Computed values

AcBbA BcCaB-stacked bilayer In<sub>2</sub>S<sub>3</sub> (α-In<sub>2</sub>Se<sub>3</sub> structure) with the tetrahedral sides facing each other, ε<sub>xx</sub> = ε<sub>yy</sub> = +4%, atomic planes listed from the bottom, A/B/C for anions and a/b/c for cations; optB86b-vdW (remark: not checked against measurements); E<sub>v</sub> vs. top-surface vacuum level -7.143 eV; conduction band minimum relative to the top vacuum level -6.456 eV
amorphous In-Ga mixed oxide with a molar In-to-Ga ratio of 1:5, Ga atom (bonded to 4 O; 3.44 Å from the defect) at an O vacancy holding one H (charge +1; as H on metal; the missing O was bonded to 3 Ga; nearest metals Ga at 1.7 Å, Ga at 2.1 Å, Ga at 2.2 Å, Ga at 3.4 Å and Ga at 3.6 Å); r2SCAN meta-GGA (remark: such values missed their lab check; a learned potential made the glass; the structure isn't a minimum in HSE06); nuclear quadrupole coupling constant C_Q of ⁷¹Ga 18.7 MHz; η<sub>Q</sub> 0.51
amorphous In-Zn mixed oxide with a molar In-to-Zn ratio of 1:5, O atom (bonded to 2 In and 3 Zn; 3.36 Å from the defect) at interstitial H (charge -1; as a hydroxyl; nearest metals Zn at 2.5 Å, Zn at 2.5 Å, Zn at 2.6 Å, Zn at 2.7 Å and In at 2.9 Å); HSE06 on r2SCAN geometries (remark: such values missed their lab check; a learned potential made the glass; it may ionize in a larger cell; metals trap two of the electrons, and in HSE06 such forms are almost never as stable as charge +1; includes a lasting rearrangement of the glass); ¹⁷O quadrupole coupling C_Q (eQV_zz/h) -1.74 MHz
gaseous AlBr3(OMe2), name: tribromo(dimethyl ether)aluminium; binary-encounter-Bethe (BEB) theory on G0W0 levels//ωB97X-D3(BJ) (remark: not checked against measurements); electron energy at the peak of the ionisation cross section 65 eV